Computed values

* W2C (ditungsten carbide) [P-31m]: Ziman's formula (on r2SCAN's electron-phonon coupling, with PBEsol's spin-orbit correction) temperature coefficient of resistivity (TCR) due to electron-phonon scattering at room temperature 0.377 % per K
* Cu4O3 [I4_1/amd]: r2SCAN+U computed EP at the smallest direct gap 0.00 eV, computed optical absorption edge minus bandgap 0.32 eV, optical anisotropy Δn (589 nm) 0.718, index of refraction n for 589 nm light 2.71
* Ba4Zn3Ga5 [P-6m2]: DFT (r2SCAN) atomic volume 28.7 Å^3/atom
* zinc blende cadmium selenide [F-43m]: DD-r2SCANH with spin-orbit coupling bandgap difference (lowest direct − fundamental, DD-r2SCANH) 0.00 eV
* MgAl2GeN4 [I-42m]: DFT (r2SCAN) crystal density 3.89 g/cm³, energy relative to the most stable decomposition products 37 meV per atom, cohesive energy 5.13 eV/atom
* Pb2WO5 [C2/m]: DFT (r2SCAN) E_f -1.87 eV/atom
* Sc4Rh7As6 [Im-3m]: r2SCAN with the coupling to phonons electronic heat capacity coefficient γel (r2SCAN functional) 23.51 mJ/(mol K²)
* Cu6SnWSe8 [F-43m]: DFT (r2SCAN) E_f -0.37 eV/atom
* Mn11Pd21 [P4/mmm]: DFT (r2SCAN) crystal density 9.92 g/cm³, energy relative to the most stable decomposition products 22 meV per atom, cohesive energy 4.24 eV/atom, DOS(EF) 0.45 per eV per atom
* Pb2Bi2Se5 [P-3m1]: ensemble Monte Carlo (on r2SCAN's valleys corrected by HSE06) electron vd,max 0.90 10⁷ cm/s, field strength at which the electron drift velocity rises to 90% of its maximum 18 kV/cm, electron mobility parallel to the electric field (Monte Carlo) 640 cm2/V·s, transient electron drift velocity averaged over the initial 50 nm at 100 kV/cm 1.37 10⁷ cm/s
* Ga5N3S3 [Pmm2]: hybrid DFT (HSE06) computed bandgap 0.44 eV
* Ni2V4O9 [Cc]: hybrid DFT (HSE06) computed minimum vertical gap between the valence and conduction bands 1.99 eV, crystal density 5.23 g/cm³, energy relative to the most stable decomposition products 26 meV per atom